HSE predicts that substitutional sulfur on the selenium site (SSe) in RbPt2Se3 (R-3m) (sublattice concentration 1/12) (remark: doubtful: it includes the strain energy of another functional's geometry) has a substitution energy E_sub of -0.02 eV.

r²SCAN predicts that a neutral N interstitial in MgAg6Al (P-6m2) (24-atom cell) has a maximum host-atom displacement Δr_max of 0.256 Å.

HSE gives Pt2BiSbAs2 (P21) a theoretical electronic band gap of 0.00 eV.

r²SCAN gives a neutral arsenic-on-aluminum antisite (AsAl) (site 1 of 3) in ordered Ga0.5Al0.5As0.5Sb0.5 (P1) (36-site supercell, all Δμ = 0 relative to the elemental phases) a formation energy of 2.24 eV.

r²SCAN predicts that Mg2Hf2Ti (I4/mmm) has an average volume per atom of 21.2 A^3/atom.

r²SCAN predicts that MnFe2Ni2 (C2/m) has a near-Fermi-level density of states (DOS, window half-width ≈ 0.4 eV) of 0.756 states/eV per atom, a degree of spin polarisation around EF of -53.98 % and a largest local magnetic moment (spin contribution) of 3.409 μ_B.

r²SCAN gives substitutional mercury on the indium site (HgIn) (site 2 of 3) in ordered In0.375Ga0.5Al0.125N (R3m) (sublattice concentration 1/9) a theoretical energy gap between occupied and unoccupied states of 0.000 eV.

r²SCAN gives the (11-20) surface plane of Nb4B2SnS (P-6m2) (film thickness 6.6 Å) an average nearest-neighbor distance ⟨dNN⟩ of 2.321 Å, a slab thickness between the outermost nuclei of 5.555 Å and a minimum nearest-neighbour distance of 2.172 Å.

GGA-PBEsol predicts that substitutional aluminum on the nickel site (AlNi) in cubic perovskite potassium nickel trifluoride (sublattice concentration 1/6) (remark: doubtful: the moment doesn't fit the electron count, so bands are partly filled on this k-mesh) has a total spin moment ms of the cell of 1.303 μ_B and a largest local magnetic moment (spin contribution) of 1.470 μ_B.

GGA-PBEsol predicts that substitutional silicon on the aluminum site (SiAl) in YGaAl2 (P4/mmm) (sublattice concentration 1/16) has a near-Fermi-level density of states (DOS, window half-width ≈ 0.4 eV) of 0.345 states/eV per atom.

GGA-PBEsol gives the (100) surface plane of VNi5 (Cmmm) (film thickness 7.0 Å) a WF of 4.89 eV.

CAM-B3LYP gives ordered TiPtGe0.4Si0.6 (Imm2) a theoretical widest band gap in the vicinity of the Fermi level of 4.298 eV and a theoretical energy gap between occupied and unoccupied states of 4.298 eV.

r²SCAN gives a neutral cadmium vacancy (VCd) (site 2 of 2) in Cd3SnS4 (P4/mmm) (supercell of 32 atoms) an average outward breathing displacement of the defect's nearest neighbours of 0.127 Å and a maximum host-atom displacement Δr_max of 0.168 Å.

PET-OMat-S (machine-learned potential) predicts that Zr4Ti2BSb2 (Amm2) has an average volume per atom of 19.5 A^3/atom.

r²SCAN gives Cs2InBr5 (I4mm) a me* of 0.53 m_e.

LDA predicts that a freestanding sheet of InSbGeTe4 (R3m) (number of layers: 2) (remark: doubtful) has an ionisation energy of 5.43 eV.

r²SCAN gives a neutral silver-on-tantalum antisite (AgTa) in Ta2AgAl3 (P6_3/mmc) (supercell of 36 atoms) a near-Fermi-level density of states (DOS, window half-width ≈ 0.4 eV) of 0.309 states/eV per atom.

r2SCAN+rVV10 gives the (10-10) surface plane of PtNi3 (R-3m) (film thickness 6.0 Å) a WF of 4.86 eV.

LDA gives ordered Si0.25Ge0.75S (Cm) a near-Fermi-level density of states (DOS, window half-width ≈ 0.4 eV) of 0.064 states/eV per atom.

GGA-PBEsol gives the (010) surface plane of VNiSi (Pnma) (film thickness 7.0 Å) a WF of 4.69 eV.

GGA-PBEsol gives a neutral carbon vacancy (VC) in Ti6CN (P-31c) (48-site supercell, all Δμ = 0 relative to the elemental phases) a formation energy of 2.05 eV.

r²SCAN gives Ti4Ru3Ag (Fmmm) a near-Fermi-level density of states (DOS, window half-width ≈ 0.4 eV) of 0.618 states/eV per atom.

GGA-PBEsol predicts that FeCoSi (P-62m) has a near-Fermi-level density of states (DOS, window half-width ≈ 0.4 eV) of 0.898 states/eV per atom, a degree of spin polarisation around EF of -49.45 % and a largest local magnetic moment (spin contribution) of 2.206 μ_B.

revTPSS gives Na3AsS4 (sodium thioarsenate) (Pmn2_1) a median energy of optical transitions of 6.685 eV.

PET-OMAD-S (machine-learned potential) predicts that Lu3TeSe2H3 (R32) has a polycrystalline transverse sound velocity of 2.181 km s⁻¹ and a Debye temperature from elastic constants of 286.5 K.

PBEsol+SOC gives substitutional zirconium on the gold site (ZrAu) in B11 TiAu (Zr doping level: 6.25%) a near-Fermi-level density of states (DOS, window half-width ≈ 0.4 eV) of 0.726 states/eV per atom.

optB88-vdW predicts that NiSiO3 (nickel metasilicate) (C2/c) has a theoretical electronic band gap of 0.86 eV.

r²SCAN predicts that the (11-20) surface plane of FrCrSe2 (R3m) (film thickness 7.7 Å) has a largest local magnetic moment (spin contribution) of 3.352 μ_B.

optB88-vdW predicts that a neutral silicon-on-molybdenum antisite (SiMo) in MoSi2C3 (P6_3mc) (48-site supercell, all Δμ = 0 relative to the elemental phases) (remark: doubtful: it includes the strain energy of another functional's geometry) has a formation energy of -0.47 eV.

PET-OMAD-S (machine-learned potential) gives HgSnS (P3m1) (remark: without LO-TO splitting) an ω_max(Γ) of 201 cm^-1.

r²SCAN gives ordered In0.2Al0.8As0.4Sb0.6 (R3m) an a of 4.278 Å and a c-axis length of 52.62 Å.

MACE-MPA-0 (machine-learned potential) gives the (100) surface plane of Sr2ScO3Cl (P4/nmm) (film thickness 4.1 Å) a surface formation energy of 0.56 J/m².